When cubic AlBaO₆SrTa (space group F4̄3m, cubic) is calculated with HSE06 (remark: doubtful: it includes the strain energy of another functional's geometry), the formation energy referenced to the Fm3̄m phases of Sr₂AlTaO₆ and Ba₂AlTaO₆ is 7.266 meV atom⁻¹.